Crystal & Case & Theory & Remark & Adiabatic EA [eV] \\
\hline
gaseous Si(OMe)3(Me-amd) & name: (N,N'-dimethylacetamidinato)trimethoxysilane & ωB97M-V//ωB97X-D3(BJ) & not checked against measurements; the ion is at best metastable; a dipole-bound anion wouldn't show in this basis & -0.59 \\